Computed values

SnGe7C4 [P3m1], P_C (site 3 of 4), x_P = 8.33% by GFN1-xTB (tight binding) => N(E) within ~0.4 eV of E_F 0.096 states/eV per atom
Ru2CoAl3 [Cmmm] by DFT (PBE) (remark: doubtful) => N(E) within ~0.4 eV of E_F 0.649 states/eV per atom
NbMoPt4Si6 [Pm], Co_Pt (site 3 of 4), sublattice concentration 1/8 by DFT (PBE) => N(E) within ~0.4 eV of E_F 0.289 states/eV per atom
rhombohedral antimony [R-3m], As_Sb, x_As = 6.25% by DFT (PBEsol) (remark: doubtful: the k-mesh, or the interpolation on it, may be too coarse) => N(E) within ~0.4 eV of E_F 0.185 states/eV per atom